Computed values

a-SiO2/a-InGaZnO4 stack, Ga atom (bonded to 3 O at 1.82 to 1.94 Å and 1 In at 2.59 Å; 1.5 Å from the defect's centre; 2.4 Å into the amorphous InGaZnO4 from the interface) at an O vacancy (charge 0; 1.3 Å into the amorphous InGaZnO4 from the interface) in a stack by PBEsol ΔSCF on HSE06 geometries (remark: atoms' shifts narrowly missed their lab check; one small model of the interface; includes a wider rearrangement of the stack) -> ΔEB(Ga 2p) relative to the same atom in the defect-free system -0.61 eV, Ga 2p chemical shift due to initial-state effects, relative to the same atom in the defect-free system 0.00 eV, final-state (screening) contribution to the Ga 2p binding energy shift relative to the same atom in the defect-free structure -0.61 eV
the aqueous equilibrium [SbCl(OH)5]⁻ + Cl⁻ + H⁺ ⇌ [SbCl2(OH)4]⁻ + H2O by PBE0-D3(BJ)/SMD//B3LYP-D4 with 12 explicit outer waters (remark: not checked against measurements, and ωB97M-V/SMD's mean absolute error on binding constants is 1.8 log units) -> decimal logarithm of the equilibrium constant K at 25 °C -0.4
Si40C44H60 model of a-SiC:H at 42 at% H, reaction Si-C + HF → Si-F + H-C of one molecule with one Si-C bond, at one 1.95 Å bond picked as typical, with the attacked Si bonded to 1 H and 3 C, and the leaving C to 4 Si at angles of 108°, 109° and 110° to the bond, at the transition state by r2SCAN+rVV10 (remark: the glass is a bond-switching model; the highest of 2 saddles; a higher saddle may lie on the way) -> Bader atomic charge Q of the attacked silicon centre 2.71 e, Bader charge q(C) of the leaving atom -2.45 e, atoms-in-molecules (AIM) net charge of the molecule's fluorine -0.79 e, net atomic charge of the transferred H from Bader analysis 0.45 e
InGaZnO4 (R3m) with La on 25% of the Zn sites (3.1×10²¹ cm⁻³), crystal with Ga and Zn in separate layers, periodic array of neutral dopants, at the undoped r2SCAN lattice, no spin-orbit coupling by r2SCAN (remark: the same calculation in HSE06 missed its lab check) -> electron effective mass from the plasma frequency 0.675 m₀, bare plasma energy 2.50 eV